Simulation summary

PBEsol gives TiTaW2Co12 [Amm2] (+0.75% biaxial strain in the (001) plane) a largest Ti–ligand distance in the first coordination shell of 2.535 Å and an out-of-plane strain ε⊥ for the (001) orientation of -0.444 %. TPSS gives ordered In0.75Al0.25N [No. 8] ((001) plane strained biaxially by +1.5%, remaining dimensions unchanged) a calculated energy gap of 0.16 eV. PBE gives Nb2ZrMoO8 [No. 25] (under uniaxial strain of +3% in the [010] direction, other dimensions fixed) a density of states within about 0.4 eV of the Fermi energy of 0.801 states/eV per atom. PBEsol predicts that Mn3Sn [No. 194] ((0001) biaxial strain, ε = +0.5%) (remark: doubtful) has a density of states within about 0.2 eV of the Fermi energy of 0.968 states/eV per atom and a spin polarization near the Fermi level of 14.81 %. Stillinger-Weber (force field) gives Cd2SSe [P-4m2] (-3% biaxial strain in the (001) plane) an E(ε) − E(0) of 16.42 meV per atom and a mean in-plane normal stress in the tension-positive convention of -3.448 GPa. r2SCAN predicts that scandium(III) oxide [No. 167] has a calculated energy gap of 4.75 eV. Experiment gives Sc2O3 (cubic, Ia-3) a band gap of 6.0 eV. r2SCAN predicts that HfZrCu [No. 107] has a density of states within about 0.2 eV of the Fermi energy of 0.500 states/eV per atom and a Fermi-surface average of vF of 3.957 10⁵ m/s. PBE gives ordered Ge1.5Si1.5N4 [No. 146] ((0001) biaxial strain, ε = -0.5%) a me* of 0.34 mₑ.